{"formula": "(100)-oriented monoclinic GaAg2Sr2 surface", "sg": "C2/c", "case": "20.0 Å thick layer", "xc": "HSE06", "remark": "doubtful: it includes the strain energy of another functional's geometry", "surface formation energy [J m-2]": 0.53}
{"formula": "(101)-oriented tetragonal InIr2Nb2 surface", "sg": "P4/mbm", "case": "9.6 Å thick layer", "xc": "r²SCAN", "calculated band gap [eV]": 0.00}